Computed values

Calculations on NiGeSe (space group #198) with r2SCAN yield a formation energy from the elements of -0.3 eV per atom.